{"formula": "amorphous SiO2 with 4.1 OH per nm²", "case": "reaction [CH3O3S]* + Mo(CO)6 → [CH3O3S]Mo(CO)5* + CO at a full inhibitor layer of methanesulfonic acid (bound by MeSO3H + OH* → CH3SO3* + H2O; 3.4 per nm²), 1.45 nm² cell", "xc": "HSE06-D3(BJ)//r²SCAN+rVV10", "remark": "not checked against measurements; one patch of a glass that a learned potential made; the slab has a lower form", "apparent activation energy relative to the separated reactants [eV]": 0.87, "ΔE‡ (from the adsorbed state) [eV]": 1.55, "energy of the adsorbed products relative to the separated reactants [eV]": 0.41, "ΔE_r for non-interacting reactants going to non-interacting products [eV]": 0.63}
{"formula": "clean (110) surface of tungsten", "case": "reaction [C2H3O2]* + MoCl5 → Cl* + [C2H3O2]MoCl4* at a full inhibitor layer of acetic acid (bound by AcOH → C2H3O2* + ½ H2; 7.4 per nm²), 1.48 nm² cell", "xc": "rev-vdW-DF2//r²SCAN+rVV10", "remark": "not checked against measurements", "apparent activation energy relative to the separated reactants [eV]": 1.53, "energy of the adsorbed products relative to the separated reactants [eV]": -0.28}
{"formula": "bare TiN(100) surface", "case": "reaction Mo(PhEt)2 → Mo(PhEt)* + PhEt* (Mo(PhEt)2 = bis(ethylbenzene)molybdenum) at a full inhibitor layer of 3-hexyne (bound by hexyne → C6H9* + ½ H2; 2.8 per nm²), less one molecule per cell,, 1.78 nm² cell", "xc": "r²SCAN+rVV10", "remark": "not checked against measurements; a structure isn't fully relaxed; from a constrained structure, not a true saddle; the inhibitors move aside, over an unknown barrier", "apparent activation energy relative to the separated reactants [eV]": 0.74, "increase in TS energy caused by the inhibitor, relative to the uninhibited surface, each at its best site [eV]": 0.76}
{"formula": "NH2/NH-terminated amorphous Si3N4 (4.3 NH2/nm², 4.3 NH/nm²)", "case": "reaction [C4H10O3Si]H* + HfCp(NMe2)3 → [C4H10O3Si]Hf(C5H5)(NMe2)2* + HNMe2 (HfCp(NMe2)3 = (cyclopentadienyl)tris(dimethylamido)hafnium) at a full inhibitor layer of butyltrihydroxysilane (bound by Si(nBu)(OH)3 + NH2* → SiC4H11O3* + NH3; 3.4 per nm²), 1.16 nm² cell", "xc": "rev-vdW-DF2//r²SCAN+rVV10", "remark": "not checked against measurements; an unconfirmed saddle; its edge-sharing tetrahedra may be unusually reactive; one patch of a glass that a learned potential made; the slab has a lower form", "apparent activation energy relative to the separated reactants [eV]": 0.23, "ΔE‡ (from the adsorbed state) [eV]": 0.86}
{"formula": "clean (0001) surface of ruthenium", "case": "reaction HfCpCl3 → C5H4Cl3Hf* + H* (by C-H scission; HfCpCl3 = trichloro(cyclopentadienyl)hafnium) at a full inhibitor layer of butanethiol (bound by BuSH → C4H9S* + ½ H2; 5.7 per nm²), 1.57 nm² cell", "xc": "rev-vdW-DF2//r²SCAN+rVV10", "remark": "not checked against measurements; from a constrained structure, not a true saddle; the inhibitors move aside, over an unknown barrier", "apparent activation energy relative to the separated reactants [eV]": 5.31, "ΔE‡ (from the adsorbed state) [eV]": 5.75, "increase in TS energy caused by the inhibitor, relative to the uninhibited surface, each at its best site [eV]": 7.29}
{"formula": "amorphous Al2O3 surface bearing 7.2 OH groups per nm²", "case": "reaction [C5H5N]* + Mo(CO)6 → [C5H5N]Mo(CO)5* + CO at a full inhibitor layer of pyridine (bound by pyridine → pyridine*; 0.9 per nm²), 1.11 nm² cell", "xc": "ωB97M-V//r²SCAN+rVV10", "remark": "not checked against measurements; from a constrained structure, not a true saddle; one patch of a glass that a learned potential made; the slab has a lower form", "apparent activation energy relative to the separated reactants [eV]": 1.36, "ΔE‡ (from the adsorbed state) [eV]": 2.30}
{"formula": "amorphous HfO2 surface bearing 6.7 OH groups per nm²", "case": "reaction MoO2Cl2 → MoO2Cl* + Cl* at a full inhibitor layer of aniline (bound by aniline + OH* → C6H6N* + H2O; 4.2 per nm²), 1.19 nm² cell", "xc": "rev-vdW-DF2//r²SCAN+rVV10", "remark": "not checked against measurements; an unconfirmed saddle; one patch of a glass that a learned potential made", "apparent activation energy relative to the separated reactants [eV]": 1.09, "ΔE‡ (from the adsorbed state) [eV]": 1.44, "increase in TS energy caused by the inhibitor, relative to the uninhibited surface, each at its best site [eV]": 2.44}